First-principles data

InAuP$_2$ (P$\bar{4}$m2), constrained to the InGaP$_2$ lattice by PET-MAD-S 1.6 (machine-learned potential) => lowest optical-branch frequency at the BZ center (negative for an imaginary mode) 63.38 cm⁻¹
xenotime YPO$_4$ (I4$_1$/amd), +6.75% [100]/[001] shear strain by optB88-vdW => energy difference ΔE with respect to the unstrained lattice 12.82 meV per atom, shear component of the stress tensor 5.030 GPa
cubic ZnSe, (111) biaxial strain, ε$_∥$ = +3%, ε$_⊥$ = 0 by PBE => computed E$_{gap}$ 0.84 eV; vs experimental value: unstrained ZnSe (zincblende, F-43m): band gap 2.67 eV
Nb$_4$BPTe$_2$ (P$\bar{3}$m1), ε$_{biax}$ = -0.75% in the (0001) plane by PBE => ε$_⊥$ (normal to the (0001) plane) 0.878 %